DFT results

Ir6SnGe in I-42m / r2SCAN-L / near-Fermi-level density of states (DOS, window half-width ≈ 0.4 eV) 0.701 states/eV per atom
Au4Sn2Bi3 in C2/m, (010) surface, 8.4 Å film / DFT (r2SCAN) / specific surface energy 0.5 J m⁻²
Sr2Cu4AlGe3 in C222 / SOGGA / near-Fermi-level density of states (DOS, window half-width ≈ 0.4 eV) 0.422 states/eV per atom
CaSc2Zn9 in C2/m, Zn-site Al (site 2 of 3), 1 out of 27 / DFT (r2SCAN) / substitutional energy 0.0 eV
Ta2V2C3 in P-1, Ta-site Zr, 1 out of 10 / r2SCAN+SOC / near-Fermi-level density of states (DOS, window half-width ≈ 0.4 eV) 0.475 states/eV per atom
CrWN2 in R3m, (11-20) facet, film thickness 7.1 Å / vdW-DF-cx (remark: not the ground state; doubtful: it includes the strain energy of another functional's geometry) / specific surface energy 2.7 J m⁻²
MoReSe4 in Pmmn, sheet, 2 layers / r2SCAN+SOC / work function 4.3 eV
Ge2STe in P21/m, (100) facet, film thickness 11.5 Å / TASK / electron affinity χ 3.1 eV